crystal, system, theory, length of the breaking H-H bond at the TS [Å], "abs(ν_imag) at the TS, rigid slab [cm⁻¹]", net atomic Bader charges summed over the adsorbate in the transition state [e]
H2(ads) → 2 H(ads) on Mo(110) covered with 1.8 CH2CHCH2 nm⁻², 1.12 nm² cell, rev-vdW-DF2, 1.10, 862, -0.37